Calculated properties

## monoclinic Be2B2O5 in C2/c
r²SCAN results
B0: 73 GPa

## rhombohedral Ba7Gd2O10 in R-3m
r²SCAN results
cell volume per atom: 19.2 Å3/atom

## YCo2B6 in Cmmm
r²SCAN results
formation energy per atom: -0.44 eV/atom

## Tl2Cd3Te4 in C2/c
r²SCAN+rVV10 results
density: 6.84 g/cm3
atomization energy per atom: 2.49 eV/atom